Computed values

ordered Ta0.5Nb0.5P (space group #7), (010) slab, d_slab = 4.7 Å by PBEsol -> work function 4.7 eV
ZrSi2 (space group Cmcm), (001) surface, 9.2 Å film by LDA -> work function 4.5 eV [experimental value: ZrSi2 (Cmcm): work function = 3.9 eV (approximate mid-value of reported values)]
NbS2 (space group #166), free-standing 2D crystal, N = 3 layers by PBE+D3(BJ) -> work function 5.4 eV
AgCuAl (space group #44), (100) slab, d_slab = 6.0 Å by r2SCAN+rVV10 -> work function 3.9 eV
MnCoPb (space group #194), (11-20) slab, d_slab = 6.7 Å by PBE -> work function 4.2 eV
TiVTe4, sheet by PBEsol -> work function 4.8 eV
WTe2, free-standing 2D crystal by PBE -> work function 4.4 eV
MnP (space group Pnma), (100) surface, 5.1 Å film by PBEsol -> work function 4.9 eV